Calculations on Ca₃Pt₂Sr₂ in C2/m, #12 with DFT-r2SCAN yield a reflectance (450 nm) of 39 %, a reflectance (550 nm) of 60 %, a reflectance (633 nm) of 58 % and a reflectance (650 nm) of 59 %.

With DFT-r2SCAN, we obtain for BiIn₄Sn₄ in I4/mmm, #139 a reflectance (450 nm) of 86 %, a reflectance (550 nm) of 86 %, a reflectance (633 nm) of 85 % and a reflectance (650 nm) of 85 %.

Calculations on Si₇Sr₅ in P-62m, #189 with DFT-r2SCAN yield a reflectance (450 nm) of 43 %, a reflectance (550 nm) of 38 %, a reflectance (633 nm) of 34 % and a reflectance (650 nm) of 34 %.

Calculations on TaPd8 in I4/mmm with DFT-r2SCAN yield a reflectance (450 nm) of 61 %, a reflectance (550 nm) of 59 %, a reflectance (633 nm) of 60 % and a reflectance (650 nm) of 60 %.

With DFT-r2SCAN, we obtain for B₂CuY₂ in Cmmm, #65 a reflectance (450 nm) of 41 %, a reflectance (550 nm) of 35 %, a reflectance (633 nm) of 35 % and a reflectance (650 nm) of 36 %.

Calculations on AuCaSrZn in Amm2, #38 with DFT-r2SCAN yield a reflectance (450 nm) of 50 %, a reflectance (550 nm) of 61 %, a reflectance (633 nm) of 70 % and a reflectance (650 nm) of 71 %.

With DFT-r2SCAN, we obtain for CaNi₄P₂ in R-3m, #166 a reflectance (450 nm) of 45 %, a reflectance (550 nm) of 50 %, a reflectance (633 nm) of 56 % and a reflectance (650 nm) of 56 %.

Calculations on V2FePtN in P4/mmm with DFT-r2SCAN yield a reflectance (450 nm) of 53 %, a reflectance (550 nm) of 56 %, a reflectance (633 nm) of 60 % and a reflectance (650 nm) of 60 %.

Calculations on AgCu₃ in P2₁/m, #11 with DFT-r2SCAN yield a reflectance (450 nm) of 56 %, a reflectance (550 nm) of 67 %, a reflectance (633 nm) of 75 % and a reflectance (650 nm) of 78 %.

Calculations on InIr₂Sr₂ in C2/c, #15 with DFT-r2SCAN yield a reflectance (450 nm) of 45 %, a reflectance (550 nm) of 47 %, a reflectance (633 nm) of 46 % and a reflectance (650 nm) of 46 %.

Calculations on Ga₃SrY in Cmcm, #63 with DFT-r2SCAN yield a reflectance (450 nm) of 40 %, a reflectance (550 nm) of 45 %, a reflectance (633 nm) of 50 % and a reflectance (650 nm) of 50 %.

With DFT-r2SCAN, we obtain for Ba₂PPd₆Pt in C2/m, #12 a reflectance (450 nm) of 50 %, a reflectance (550 nm) of 51 %, a reflectance (633 nm) of 51 % and a reflectance (650 nm) of 51 %.